Simulation summary

With PET-OMAD-S (machine-learned potential), we obtain for rock salt titanium(III) nitride (+2.25% biaxial strain in the (001) plane) an energy difference ΔE with respect to the unstrained lattice of 18.10 meV per atom and an avg. in-plane stress (+ = tension) of 13.03 GPa.